Task: estimate the r²SCAN+rVV10 result for Cs3SbAt [C2/m].
Answer: energy of formation -1.0 eV/atom